{"compound": "N/Ti-terminated TiN(100) with adsorbed Ti(NH2)Cl2", "method": "r2SCAN+rVV10//rev-vdW-DF2", "remark": "the same calculation in rev-vdW-DF2 missed its lab check", "formation energy relative to Ti(s), HCl(g), NH3(g) and H2(g) [eV]": -5.69}
{"compound": "BN on the (211) surface of rhodium", "method": "r2SCAN+rVV10//rev-vdW-DF2", "remark": "the same calculation in rev-vdW-DF2 missed its lab check; the slab's lower magnetic state isn't used", "ΔEf (vs. BH3(g), NH3(g), H2(g)) [eV]": -2.02}
{"compound": "Mo(NH2)Cl5 adsorbed on the Mo/N-terminated (001) surface of β-Mo2N", "method": "optB88-vdW//rev-vdW-DF2", "remark": "the same calculation in rev-vdW-DF2 missed its lab check", "formation energy relative to Mo(s), HCl(g), NH3(g) and H2(g) [eV]": -6.61}
{"compound": "F_i defect in amorphous In-Ga-Zn oxide, cation ratio In:Ga:Zn = 1:1:2", "system": "at a site where it rests at charge -1 as a fluoride ion, with F bonded to Zn at 2.00 Å, Ga at 2.10 Å, Zn at 2.14 Å, Fermi level at the conduction band minimum, against ½F2", "method": "DD-PBE0", "remark": "a learned potential made the glass; not checked against measurements; one site in one model; includes a lasting rearrangement of the glass", "charged-state formation energy (q = -1) [eV]": -3.27}
{"compound": "N_O in amorphous In-Ga-Zn-O (In:Ga:Zn = 2:1:1)", "system": "at an O site originally bonded to In at 2.02 Å, In at 2.06 Å, In at 2.12 Å, Fermi level at the conduction band minimum, against ½N2 and ½O2", "method": "hybrid DFT (HSE06)", "remark": "a learned potential made the glass; not checked against measurements, and a related check on crystals missed; a single hole may be bound too weakly; one site in one model", "charged-state formation energy (q = 0) [eV]": 4.83}
{"compound": "SiFI on tetragonal MoSi2(112) with Si termination", "method": "r2SCAN+rVV10//rev-vdW-DF2", "remark": "the same calculation in rev-vdW-DF2 missed its lab check; some starts fell apart, so it may be short-lived", "energy of formation from HF(g), SiH4(g), HI(g) and H2(g) [eV]": -2.77}
{"compound": "water interstitial (H2O or 2 OH) in amorphous In-Ga-Zn oxide of atomic ratio In:Ga:Zn = 1:1:4", "system": "at a site beside a void where it rests at charge 0 as two hydroxyls, with O bonded to Ga at 1.88 Å, Zn at 2.04 Å, Zn at 2.30 Å, and O bonded to Zn at 1.93 Å, Zn at 1.99 Å, Fermi level at the conduction band minimum, against water vapour", "method": "DD-PBE0", "remark": "a learned potential made the glass; not checked against measurements, and a related check on crystals missed; without dispersion; one site in one model", "charged-state formation energy (q = 0) [eV]": -0.84}
{"compound": "RuCl(CO) adsorbed on Al-terminated RuAl(100)", "method": "rev-vdW-DF2", "remark": "this method missed its lab check", "ΔE_form, energy zero set by solid Ru and CH4, H2O, HCl and H2 gases [eV]": 0.20}
{"compound": "SiCl2I(ads) on Si-terminated TiSi2(111), C54 phase", "method": "RPBE//rev-vdW-DF2", "remark": "the same calculation in rev-vdW-DF2 missed its lab check", "energy of formation from HCl(g), SiH4(g), HI(g) and H2(g) [eV]": -2.13}
{"compound": "CoCp adsorbed on Al/Co-terminated CoAl(110)", "method": "optB88-vdW//rev-vdW-DF2", "remark": "the same calculation in rev-vdW-DF2 missed its lab check", "formation energy relative to Co(s), CH4(g) and H2(g) [eV]": 4.85}
{"compound": "atomic Al on Ir(111)", "method": "rev-vdW-DF2", "remark": "this method missed its lab check", "formation energy against Al(s) [eV]": -1.25}
{"compound": "N on O's site in amorphous In-Ga-Zn oxide (In:Ga:Zn = 1:4:1)", "system": "at an O site originally bonded to Ga at 1.82 Å, Ga at 1.83 Å, Zn at 2.02 Å, Fermi level at the conduction band minimum, against ½N2 and ½O2", "method": "hybrid DFT (HSE06)", "remark": "a learned potential made the glass; not checked against measurements, and a related check on crystals missed; a single hole may be bound too weakly; one site in one model", "charged-state formation energy (q = 0) [eV]": 4.33}